r²SCAN+rVV10 predicts that Fm-3m TiN(100) on R-3m KHoS2(10-14) (remark: this method failed a lab check: work of separation) has a work of separation of 0.715 J/m².
r²SCAN+rVV10 gives P63/mmc WSe2(0001) on Fdd2 Ag2O3(010) a work of separation of 0.668 J/m², a shortest distance across of 1.69 Å and an interface dipole of -1.36 eV.
r2SCAN predicts that SiO₂/HfO₂ (amorphous, oxide dipole layer with Ge/Th = 50/50) (remark: a learned potential made the glass) has a threshold shift of -0.215 V, an added thickness of 3.00 Å and an energy per cation from its crystalline oxide of 0.415 eV.
r²SCAN+rVV10 predicts that ScTe(101̄0) (P6₃/mmc) on TlSe(100) (I4/mcm) has a shortest distance across of 2.49 Å and an interface dipole of -1.66 eV.
r2SCAN predicts that the a-Al₂O₃/Co₃Rh interface (remark: a learned potential made the glass; this method failed a lab check: effective work function on HfO₂) has an effective work function of 4.59 eV.
r²SCAN+rVV10 predicts that Cs₂P₃(111) (Fmmm) on CuInSe₂(101) (I4̄2d) has a work of separation of 0.454 J/m², a shortest distance across of 2.22 Å and an interface dipole of -1.87 eV.
r²SCAN+rVV10 predicts that Fm-3m CoSi2(111) on R-3m GeSb2Te4(0001) (remark: this method failed a lab check: work of separation) has a work of separation of 0.535 J/m².
r²SCAN+rVV10 gives Ag(111) on Ti-ended Ti2SnC(0001) (211 MAX structure) a work of separation of 3.33 J/m², a work of adhesion (at most twice the metal's surface energy) of 2.48 J/m², a contact angle of 0 degrees and a spacing of 2.47 Å.
r²SCAN+rVV10 predicts that GaS(0001) (P6₃/mmc) on AlF₃(0001) (R3̄c) has a work of separation of 0.149 J/m², a shortest distance across of 3.01 Å and an interface dipole of -0.0465 eV.
r²SCAN+rVV10 with HSE06 band edges predicts that the CuInSe₂(110) (I4̄2d)/SnO₂(100) (P4₂/mnm) heterojunction has a valence offset (film less substrate) of 2.63 eV and a conduction offset (film less substrate) of 0.523 eV. Measurements on the interface of SnO2 with CuInSe2 find a valence band offset of 2.6 eV (in size, core-level XPS).
r²SCAN+rVV10 gives GeS₂(001) (P2₁/c) on BaH₂(001) (Pnma) a work of separation of 0.371 J/m², a shortest distance across of 2.35 Å and an interface dipole of 1.12 eV.
r²SCAN+rVV10 predicts that KMgH₃(100) (Pm3̄m) on BaSnO₃(100) (Pm3̄m) has a shortest distance across of 1.82 Å.
HSE06 with r²SCAN's spin-orbit shift predicts that SrFI on CdPSe3 has a calculated lower sheet's gap of 2.37 eV and a calculated upper sheet's gap of 5.42 eV.
r²SCAN+rVV10 with HSE06 band edges predicts that Pnnm RuP2(101) on I4/mmm SnF4(001) has a valence offset (film less substrate) of 4.97 eV and a conduction offset (film less substrate) of 0.471 eV.
r²SCAN+rVV10 predicts that ZnSe₂(100) (Pa3̄) on AlSb(100) (F4̄3m) has a shortest distance across of 2.47 Å and an interface dipole of -0.841 eV.
r2SCAN predicts that Mo₇Ti [#123] has a smallest cell that fits GaN(0001) within 2% of 140 Å² and a strain at the best simple match to GaN(0001) of 12.4 %.
r²SCAN+rVV10 predicts that C(0001) (P6₃/mmc) on CsGeI₃(112̄0) (R3m) (remark: this method failed a lab check: work of separation) has a work of separation of 0.136 J/m².
r²SCAN+rVV10 with HSE06 band edges predicts that Pbcn W2C(101) on P-3m1 Ge2Sb2Te5(0001) (remark: this method failed a lab check: a barrier's change between two metals on one substrate) has an electron barrier of 0.359 eV and a hole barrier of -0.0261 eV.
r²SCAN+rVV10 gives Sr₂B₂O₅(001) (P2₁/c) on Cu₃VSe₄(110) (P4̄3m) a work of separation of 0.871 J/m², a shortest distance across of 1.90 Å and an interface dipole of -0.893 eV.
r²SCAN+rVV10 predicts that AlIn₂N₃ [#36] has a bulk modulus of 166 GPa.
r²SCAN+rVV10 gives MgCu₂(100) (Fd3̄m) on ZrO₂(100) (P4₂/nmc), lattice match 3 (remark: this method failed a lab check: work of separation) a work of separation of 1.41 J/m².
r²SCAN+rVV10 predicts that Pmmn CrSBr(001) on F-43m TiCoSb(110) has a work of separation of 0.441 J/m², a shortest distance across of 2.77 Å and an interface dipole of 1.05 eV.
r²SCAN+rVV10 predicts that Ia-3 Lu2O3(110) on P-43m Cu3TaTe4(110) has a work of separation of 0.779 J/m², a shortest distance across of 1.92 Å and an interface dipole of -0.951 eV.
r²SCAN with HSE06 band edges predicts that Hf3Au on amorphous HfO2 (remark: a learned potential made the glass; doubtful) has a hole barrier of 4.39 eV.